Calculations on matlockite PbFCl (-1.5% equibiaxial strain in (001)) with RPBE yield a CBM effective mass of 0.48 m_0.
Calculations on Cd2Zn3Se4Te in Imm2 with r²SCAN+D4 yield a CBM effective mass of 0.11 m_0.
Calculations on ordered BeI1.25Br0.75 in P1, no. 1 (pressure: 1 GPa) with r²SCAN+rVV10 (remark: doubtful) yield a CBM effective mass of 0.48 m_0.
Calculations on Cu2InScO4 in P2/m, no. 10 with DFT-r2SCAN yield a CBM effective mass of 0.64 m_0.
Calculations on KCuTiN2 in P-4m2 (+0.5% biaxial strain in the (001) plane) with DFT-PBEsol yield a CBM effective mass of 0.45 m_0.
Calculations on KLaHf2O6 in Pmm2, no. 25 with DFT (LDA) yield a CBM effective mass of 0.58 m_0.
Calculations on ordered CdBeS1.5Se0.5 in Pmm2, no. 25 with DFT (LDA) yield a CBM effective mass of 0.20 m_0.
With vdW-DF-cx, we obtain for GaAlB2N4 in Amm2 (+1% uniaxial strain along [100]) (remark: doubtful) a CBM effective mass of 0.49 m_0.